the gas-phase reaction RhCl(PF3)2 → Rh(PF3)2 + Cl
functional: r2SCAN-D4//PBE0-D3(BJ)
remark: not checked against measurements
bond dissociation enthalpy at 298 K: 375.4 kJ/mol

gas-phase reaction BiH2Br → BiH2 + Br
functional: CCSD(T)//PBE0-D3(BJ)
remark: not checked against measurements
bond dissociation enthalpy at 298 K: 244.6 kJ/mol

gas-phase reaction MoI → Mo + I
functional: PBE0-D3(BJ)
bond dissociation enthalpy at 298 K: 249.6 kJ/mol
reaction entropy at 298 K and 1 bar: 85 J/(mol K)

gas-phase reaction Ga(NEtMe)3 → Ga(NEtMe)2 + NEtMe
functional: ωB97M(2)//PBE0-D3(BJ)
remark: not checked against measurements
bond dissociation enthalpy at 298 K: 313.9 kJ/mol

the gas-phase reaction ReH(CO)5 → Re(CO)5 + H
functional: PBE0-D3(BJ)
remark: not checked against measurements
bond dissociation enthalpy at 298 K: 292.4 kJ/mol
reaction entropy at 298 K and 1 bar: 115 J/(mol K)

gas-phase reaction InCpCl2 → InCpCl + Cl
functional: PBE0-D3(BJ)
remark: not checked against measurements
bond dissociation enthalpy at 298 K: 354.0 kJ/mol
reaction entropy at 298 K and 1 bar: 140 J/(mol K)

gas-phase reaction Sc(NH2)3 → Sc(NH2)2 + NH2
functional: CCSD(T)//PBE0-D3(BJ)
remark: not checked against measurements
bond dissociation enthalpy at 298 K: 432.7 kJ/mol

gas-phase reaction Bi(OiPr)3 → Bi(OiPr)2 + OiPr
functional: PBE0-D3(BJ)
remark: not checked against measurements
bond dissociation enthalpy at 298 K: 265.6 kJ/mol
reaction entropy at 298 K and 1 bar: 205 J/(mol K)

gas-phase reaction SnCl4 → SnCl3 + Cl
functional: ωB97M-V//PBE0-D3(BJ)
bond dissociation enthalpy at 298 K: 348.8 kJ/mol
Gibbs energy of reaction at 298 K and 1 bar: 304 kJ/mol
Gibbs energy of reaction at 500 K and 1 bar: 274 kJ/mol
Gibbs energy of reaction at 700 K and 1 bar: 243 kJ/mol

gas-phase reaction AlCl2(hmds) → AlCl2 + hmds, hmds: bis(trimethylsilyl)amido
functional: ωB97M(2)//PBE0-D3(BJ)
remark: not checked against measurements
bond dissociation enthalpy at 298 K: 474.8 kJ/mol

gas-phase reaction W(CO)5(PF3) → W(CO)4(PF3) + CO
functional: CCSD(T)//PBE0-D3(BJ)
bond dissociation enthalpy at 298 K: 186.5 kJ/mol

gas-phase reaction GeH3(vinyl) → GeH3 + vinyl
functional: ωB97M(2)//PBE0-D3(BJ)
remark: not checked against measurements
bond dissociation enthalpy at 298 K: 363.5 kJ/mol

gas-phase reaction PH2(hmds) → PH2 + hmds, hmds: bis(trimethylsilyl)amido
functional: ωB97M(2)//PBE0-D3(BJ)
remark: not checked against measurements
bond dissociation enthalpy at 298 K: 342.4 kJ/mol

gas-phase reaction LiBr → Li + Br
functional: r2SCAN-D4//PBE0-D3(BJ)
remark: not checked against measurements
bond dissociation enthalpy at 298 K: 406.6 kJ/mol

gas-phase reaction InCl2(acac) → InCl2 + acac, acac: acetylacetonato
functional: r2SCAN-D4//PBE0-D3(BJ)
remark: not checked against measurements
bond dissociation enthalpy at 298 K: 352.0 kJ/mol

gas-phase reaction In(NMe2)(OiPr)2 → In(OiPr)2 + NMe2
functional: ωB97M-V//PBE0-D3(BJ)
remark: not checked against measurements
bond dissociation enthalpy at 298 K: 226.7 kJ/mol
Gibbs energy of reaction at 298 K and 1 bar: 173 kJ/mol
Gibbs energy of reaction at 500 K and 1 bar: 136 kJ/mol
Gibbs energy of reaction at 700 K and 1 bar: 98 kJ/mol

the gas-phase reaction V(iPr)Cl3 → VCl3 + iPr
functional: ωB97M(2)//PBE0-D3(BJ)
bond dissociation enthalpy at 298 K: 183.5 kJ/mol

gas-phase reaction WCl5(NEt2) → WCl5 + NEt2
functional: CCSD(T)//PBE0-D3(BJ)
remark: not checked against measurements; spin-orbit coupling is treated only roughly
bond dissociation enthalpy at 298 K: 220.7 kJ/mol

gas-phase reaction SiH3(OCH2CF3) → SiH3 + OCH2CF3
functional: r2SCAN-D4//PBE0-D3(BJ)
remark: not checked against measurements
bond dissociation enthalpy at 298 K: 428.9 kJ/mol

gas-phase reaction Ag(guan) → Ag + guan, guan: N,N'-diisopropyl-2-dimethylamidoguanidinato
functional: r2SCAN-D4//PBE0-D3(BJ)
remark: not checked against measurements
bond dissociation enthalpy at 298 K: 176.6 kJ/mol

gas-phase reaction TiH3 → TiH2 + H
functional: r2SCAN-D4//PBE0-D3(BJ)
remark: not checked against measurements
bond dissociation enthalpy at 298 K: 248.2 kJ/mol

gas-phase reaction GaMe2(OAc) → GaMe2 + OAc
functional: ωB97M(2)//PBE0-D3(BJ)
remark: not checked against measurements
bond dissociation enthalpy at 298 K: 495.8 kJ/mol

gas-phase reaction WCl4(OH)2 → WCl3(OH)2 + Cl
functional: r2SCAN-D4//PBE0-D3(BJ)
bond dissociation enthalpy at 298 K: 256.7 kJ/mol

gas-phase reaction WBr6 → WBr5 + Br
functional: r2SCAN-D4//PBE0-D3(BJ)
remark: spin-orbit coupling is treated only roughly
bond dissociation enthalpy at 298 K: 161.9 kJ/mol

gas-phase reaction WCl3(NH2)3 → WCl2(NH2)3 + Cl
functional: ωB97M-V//PBE0-D3(BJ)
bond dissociation enthalpy at 298 K: 210.1 kJ/mol
Gibbs energy of reaction at 298 K and 1 bar: 167 kJ/mol
Gibbs energy of reaction at 500 K and 1 bar: 138 kJ/mol
Gibbs energy of reaction at 700 K and 1 bar: 108 kJ/mol

gas-phase reaction SnCl4(OMe2) → SnCl4 + Me2O
functional: r2SCAN-D4//PBE0-D3(BJ)
remark: not checked against measurements
bond dissociation enthalpy at 298 K: 35.1 kJ/mol

gas-phase reaction Mo(EtCp)2H2 → Mo(EtCp)2H + H
functional: ωB97M-V//PBE0-D3(BJ)
remark: not checked against measurements
bond dissociation enthalpy at 298 K: 274.9 kJ/mol
Gibbs energy of reaction at 298 K and 1 bar: 238 kJ/mol
Gibbs energy of reaction at 500 K and 1 bar: 213 kJ/mol
Gibbs energy of reaction at 700 K and 1 bar: 187 kJ/mol

gas-phase reaction YCp2(NCO) → YCp2 + NCO
functional: PBE0-D3(BJ)
remark: not checked against measurements
bond dissociation enthalpy at 298 K: 523.4 kJ/mol
reaction entropy at 298 K and 1 bar: 155 J/(mol K)

the gas-phase reaction ReCl4 → ReCl3 + Cl
functional: PBE0-D3(BJ)
remark: a ground state's spin is unsure
bond dissociation enthalpy at 298 K: 313.9 kJ/mol
reaction entropy at 298 K and 1 bar: 138 J/(mol K)

gas-phase reaction ScCl2(OEt) → ScCl2 + OEt
functional: r2SCAN-D4//PBE0-D3(BJ)
remark: not checked against measurements
bond dissociation enthalpy at 298 K: 471.9 kJ/mol

gas-phase reaction Ga(SiMe3)Cl2 → GaCl2 + SiMe3
functional: r2SCAN-D4//PBE0-D3(BJ)
remark: not checked against measurements
bond dissociation enthalpy at 298 K: 285.3 kJ/mol

gas-phase reaction BMe2(SMe) → BMe2 + SMe
functional: ωB97M-V//PBE0-D3(BJ)
remark: not checked against measurements
bond dissociation enthalpy at 298 K: 448.0 kJ/mol
Gibbs energy of reaction at 298 K and 1 bar: 396 kJ/mol
Gibbs energy of reaction at 500 K and 1 bar: 359 kJ/mol
Gibbs energy of reaction at 700 K and 1 bar: 323 kJ/mol